Calculations on rhombohedral GeSi6C7 in No. 160 with PET-MAD-S 1.6 (machine-learned potential) (remark: doubtful: it includes the strain energy of another functional's geometry) yield a formation energy of 0.70 eV/atom.
With DFT (r2SCAN), we obtain for hexagonal ScAlSi in No. 187 a formation energy of -0.50 eV/atom.
With DFT-PBE, we obtain for orthorhombic TaNiGeSi in No. 31 (remark: doubtful: it includes the strain energy of another functional's geometry) a formation energy of -0.15 eV/atom.
Calculations on monoclinic Rb2AuCuO2 in No. 12 with SevenNet-0 (machine-learned potential) yield a formation energy of -0.93 eV/atom.
With DFT-PBEsol, we obtain for Mg2HfZrSi2 in P-3m1 a formation energy of -0.27 eV/atom.
With MACE-MPA-0 (machine-learned potential), we obtain for tetragonal RhNiCuAl in No. 99 (remark: doubtful: it relaxed to a cell whose proportions differ from the given one's by over 8%) a formation energy of -0.23 eV/atom.
Calculations on PbSrZr2O6 in P4/mmm with DFT (r2SCAN) yield a formation energy of -3.10 eV/atom.
With DFT (r2SCAN), we obtain for cubic ordered ScSe0.75S0.25 in No. 221 a formation energy of -1.89 eV/atom.
With DFT-PBE, we obtain for monoclinic Ge2Sb2S5 in No. 8 a formation energy of -0.20 eV/atom.
Calculations on orthorhombic LaTe2 in No. 59 with r²SCAN+D3(BJ) yield a formation energy of -1.65 eV/atom.
Calculations on tetragonal SrMgO2 in No. 123 with MACE-MPA-0 (machine-learned potential) yield a formation energy of -2.50 eV/atom.
Calculations on AuYTe2 in R3m with PET-OMat-S (machine-learned potential) yield a formation energy of -0.76 eV/atom.
Calculations on trigonal ZrCr2MoN4 in No. 156 (6% unlike-species pairs, P3m1 ordering) with DFT-PBEsol (remark: doubtful: the run may have ended in a false, metastable or unconverged electronic or spin state) yield a formation energy of -0.80 eV/atom.
Calculations on cubic FePb2TaO6 in No. 225 with DFT (r2SCAN) (remark: not the ground state; doubtful: it includes the strain energy of another functional's geometry) yield a formation energy of -2.06 eV/atom.
With DFT-PBE, we obtain for trigonal GeSiC in No. 156 (remark: doubtful: it includes the strain energy of another functional's geometry) a formation energy of 0.41 eV/atom.
Calculations on tetragonal Cs2Ag2TiTe4 in No. 132 with DFT (LDA) (remark: doubtful: it includes the strain energy of another functional's geometry) yield a formation energy of -0.72 eV/atom.
Calculations on Ge3Sn3N8 in P-6 with PET-OMat-S (machine-learned potential) yield a formation energy of 0.12 eV/atom.
With DFT-PBE, we obtain for HfTiNbN3 in I4mm a formation energy of -1.51 eV/atom.
Calculations on cubic MoAg in No. 221 with r²SCAN+rVV10 yield a formation energy of 1.04 eV/atom.
Calculations on Mg3Cu5S7Se in P3m1 with DFT-PBEsol yield a formation energy of -0.59 eV/atom.
Calculations on trigonal CoNiSn in No. 156 with SevenNet-0 (machine-learned potential) yield a formation energy of -0.06 eV/atom.
Calculations on rock-salt TiN with DFT-PBE yield a formation energy of -1.75 eV/atom. Experimentally, TiN (Fm-3m) has a formation enthalpy of -80.5 kcal/mol (face-centred cubic).
Calculations on monoclinic Y2HfSiO7 in No. 8 with DFT (r2SCAN) (remark: doubtful: it includes the strain energy of another functional's geometry) yield a formation energy of -3.67 eV/atom.
With DFT (r2SCAN), we obtain for Co4B3 in C2/c (remark: doubtful: it includes the strain energy of another functional's geometry) a formation energy of -0.16 eV/atom.
With DFT (r2SCAN), we obtain for ScYGaN3 in C2/c a formation energy of -1.31 eV/atom.
With DFT-PBEsol, we obtain for RePt9 in P-6m2 (remark: doubtful: it includes the strain energy of another functional's geometry) a formation energy of 0.02 eV/atom.
With DFT-PBEsol, we obtain for orthorhombic Ir2PtNiSi4 in No. 38 a formation energy of -0.62 eV/atom.
With PET-OMat-S (machine-learned potential), we obtain for trigonal Ga2AlSb2As in No. 156 a formation energy of -0.21 eV/atom.
Calculations on HfTiSiGeO8 in I-4m2 with DFT-PBEsol yield a formation energy of -2.76 eV/atom.
Calculations on orthorhombic Mg14VGa in No. 38 with PET-OMat-S (machine-learned potential) yield a formation energy of 0.05 eV/atom.
With DFT (LDA), we obtain for trigonal ordered WSe0.5Te1.5 in No. 156 a formation energy of -0.14 eV/atom.
Calculations on high quartz (SiO2) with WC yield a formation energy of -2.80 eV/atom. As measured, SiO2 (alpha quartz, P3121) has a formation enthalpy of -910.94 kJ/mol.